DFT results

1. 4H-silicon carbide (P6<sub>3</sub>mc, No. 186), C-site Sc, 4H, C(h) site, q = +1, Sc off-site in an interstitial-vacancy-like geometry, no phonon-carrier scattering, n<sub>def</sub> = 1e20 cm⁻³, isotropic average: HSE06 (partly with r2SCAN force constants) + T-matrix and Boltzmann transport (remark: the same calculation in r2SCAN missed its lab check on dopants that give free carriers; from a small supercell, whose images affect the defect strongly) κ<sub>lat</sub> at 300 K with the defects modeled as pure mass disorder 297 W/(m K)